DFT results

Formula & System & Theory & Remark & Result \\
\hline
amorphous In-Ga-Zn-O (In:Ga:Zn = 2:1:3) & O atom (bonded to 2 In and 2 Zn; 2.57 Å from the defect) at interstitial H (charge -1; as H on metal; nearest metals Zn at 1.7 Å, Zn at 1.7 Å, Zn at 2.5 Å, Zn at 2.7 Å and In at 3.0 Å) & HSE06 on r2SCAN geometries & such values missed their lab check; a learned potential made the glass; usually not the lowest form at this charge; includes a lasting rearrangement of the glass & nuclear quadrupole coupling constant C_Q of ¹⁷O 2.96 MHz \\
pristine TiN(100) & C atom (in CH3; bonded to 3 H, and to Ti of the surface) of the adsorbed product of the step InMe3 → InMe2* + Me*, coverage 0.86 per nm² & r2SCAN ΔSCF on r2SCAN+rVV10 geometries & not checked against measurements; the product may have lower forms & C 1s CLS (ref.: C bonded to 3 H and In in InMe3 gas, WF of adsorbate-free surface added) -3.71 eV; initial-state part of the C 1s shift (relative to C bonded to 3 H and In in gaseous InMe3, after adding the adsorbate-free surface's work function) -1.59 eV; final-state (screening) part of the C 1s shift (relative to C bonded to 3 H and In in gaseous InMe3, after adding the adsorbate-free surface's work function) -2.12 eV \\
Ge_2O≡Ge• dangling bond with added SH, near the HfO$_{2}$/Ge(001) interface & 0.3 Å into the Ge from interface 2, the lower (001) face of Ge against HfO2 & DFT-r2SCAN & one site in one model; this method missed its lab check & length of the S-H bond, charge 0 1.355 angstrom; harmonic S-H stretch wavenumber, charge state 0 2478 1/cm; anharmonic S-H stretch LVM frequency, charge state 0 2307 1/cm; harmonic S–D stretching frequency, charge state 0 1780 1/cm; anharmonic S-D stretching frequency, charge state 0 1693 1/cm \\
In-Ga-O in the amorphous phase (In:Ga at. ratio 2:1) & O atom (bonded to 3 In at 2.03 to 2.11 Å) (the higher in coupling of 2 such), defect-free, quenched sample 7 & HSE06 on r2SCAN geometries & such values missed their lab check; a learned potential made the glass & nuclear quadrupole coupling constant C_Q of ¹⁷O 5.92 MHz \\